Computed values

## amorphous mixed oxide of indium, gallium and zinc in the atomic proportions 5:1:6, Zn atom (bonded to 4 O and 1 H; to 5 O without the defect; 1.90 Å from the defect) at an O vacancy holding one H (charge +1; as H on metal; the missing O was bonded to 2 In and 2 Zn; nearest metals Zn at 2.0 Å, In at 2.3 Å, Zn at 2.4 Å, In at 2.5 Å and Zn at 2.9 Å)
HSE06 on r²SCAN geometries results
remark: such values missed their lab check; a learned potential made the glass
⁶⁷Zn quadrupole coupling constant (C_Q): 21.9 MHz

## wurtzite GaN with Be on 25% of the cation sites and Si on 25% of the cation sites, stress-free, one quasi-random Ga24Be12Si12N48 cell
r²SCAN+rVV10 results
remark: not checked against measurements
k_t^2: 0.7 %

## CaF2-type CoSi2, ruthenium–vacancy pair moving on the cobalt sublattice, path: the lowest for long-range travel
GGA-PBEsol results
remark: a rival form or path lies close; not checked against measurements
ΔP_min, lowest principal value of the transition-state elastic dipole tensor less the orientational average of the ground-state one (P > 0 for expansion): -2.3 eV
middle eigenvalue of ΔP = P_saddle − ⟨P_ground state⟩, with ⟨ ⟩ the average over orientations (positive for lattice expansion): 8.4 eV
max. principal value of the migration dipole tensor, transition state minus orientational average of the ground state (> 0 for expansion): 12.5 eV

## AlN(10-10), with one NH2 on each top Al and one H on each top N, reaction N-H* + AlMe2(OiPr) → N-AlMe(OiPr)* + CH4 (first ligand exchange), 0.93 nm² cell
r²SCAN+rVV10 results
remark: this method missed its lab check on barriers; a higher saddle may lie on the way; other bonds change too
E_a (relative to the adsorbed state): 1.16 eV
transition state energy with respect to the isolated reactants: -0.62 eV
reverse reaction barrier relative to the adsorbed product state: 2.07 eV